Simulation summary

DFT-r2SCAN predicts that ScNbNi2Sn2 [R3m] has a dE_g/dP of 0.9 meV/GPa, a computed bandgap volume deformation potential α_V of -0.11 eV, a computed slope of the minimum direct gap vs. ln(V/V_0) of -0.90 eV and a bulk modulus of 129 GPa.